First-principles data

formula	space group	functional	result
strontium calcium phosphide SrCa₂P	R-3m, no. 166	r2SCAN+rVV10	colour CIELAB (L*) 57; colour CIELAB (a*) 7; colour CIELAB (b*) 3; colour CIELAB (C*) 8
Nb-V-Ir compound NbVIr₂	P4/mmm, no. 123	r2SCAN	volume 14.9 Å³/atom
lanthanum aluminum titanium sulfide La₃AlTiS₇	P6₃, no. 173	HSE06	calculated least direct gap 1.30 eV
Y-Sc-Ru compound YSc₃Ru₂	P4/mmm, no. 123	r2SCAN	formation energy -0.42 eV/atom